Simulation summary

compound & system & theory & remark & result \\
\hline
C-type yttria & v_Y-H_i, most favourable atomic arrangement for each defect charge & DD-r2SCAN & not checked against measurements & relaxation volume (charge -2, Fermi level at the valence band top) 6.9 Å³; relaxation volume (charge -2, Fermi level at the conduction band bottom) -2.5 Å³; slope of the formation energy with tensile biaxial strain in the (001) plane (charge -2, Fermi level at the valence band top, minimum over orientations) -103 meV/%; slope of the formation energy with tensile biaxial strain in the (001) plane (charge -2, Fermi level at the valence band top, maximum over orientations) -34 meV/%; slope of the formation energy with tensile strain under uniaxial stress along [110] (charge -2, Fermi level at the valence band top, minimum over orientations) -53 meV/%; slope of the formation energy with tensile strain under uniaxial stress along [110] (charge -2, Fermi level at the valence band top, maximum over orientations) 26 meV/% \\
aqueous cleavage of the Y-O bond of Y(OH)2(H2O)-OSi(OH)3 (a cluster model of a silicate of Y) by acid hydrolysis with H3O⁺ & extra explicit H2O: 3, etchant: 1 mol/L, reaction type: hydrolysis & LC-ωPBE-D3(BJ)/SMD//B3LYP-D4 & this method missed its lab check; the metal has fewer neighbors than in many solids, so may react far more easily than its film; the metal may hold too few waters; ωB97M-V's barriers on metals are below measured ones; forms with a further bridge, which can be much lower, were left out & Gibbs energy barrier at 25 °C (largest rise from the reactants or any minimum reached first) 34.3 kJ/mol; log10 of the Eyring rate per bond in s⁻¹ (25 °C, 1 mol/L of etchant) 6.8 \\